Simulation summary

compound & system & method & remark & result \\
\hline
gaseous SnMe2(acac) & name: (acetylacetonato)dimethyltin & ωB97M-V//ωB97X-D3(BJ) & not checked against measurements & AEA (anion rearranges) 2.21 eV \\
W substituting for one Ni atom at a depth of 0.2 Å in Al/Ni-terminated NiAl(110) & - & r2SCAN+rVV10 on rescaled rev-vdW-DF2 geometries & the same calculation in rev-vdW-DF2 missed its lab check on pure metals & E$_{sub}$ (W from W(s), Ni to FM Ni(s)) 2.60 eV; solute segregation energy (zero at the corresponding site 4.2 Å deep, negative where this site is more stable) 0.01 eV \\